First-principles data

Formula  Symmetry  Theory  Formation energy per atom [eV atom⁻¹]  expt.
LiBa4Au2  R-3m  r2SCAN  -0.4  -
ThC2  I4/mmm  r2SCAN  -0.4  ThC2 (monoclinic, C2/c): formation enthalpy -117.2 kJ/mol (298 K)
CsKCl2  P4/mmm  r2SCAN+rVV10  -2.3  -
SbBr3  P63  r2SCAN+D3  -0.7  SbBr3 (orthorhombic): formation enthalpy -259.4 kJ/mol (298 K)
CsLi2Sb  Fm-3m  HSE06  -0.4  -
Rb3Cu3Sb2  R-3m  HSE06  -0.3  -
elpasolite Rb2KFeF6  -  r2SCAN+U  -2.9  -
ordered PbZr0.5Ti0.5O3  I4mm  r2SCAN  -2.6  -
NaLiZnSe2  I-4m2  r2SCAN  -1.1  -
SnI2Cl4  C222  PBE  -0.7  -
Hg2Sn3S8  R-3m  r2SCAN+rVV10  -0.4  -
Rb2AgVSe4  Fddd  r2SCAN+rVV10  -1.0  -
Cs2HgI4  P21/m  r2SCAN  -1.2  -
Hf3C  P63/mmc  r2SCAN  -0.5  -
CaPbTi2O6  Pm  r2SCAN+rVV10  -3.0  -
Cs2NaScH6  Fm-3m  r2SCAN+rVV10  -0.4  -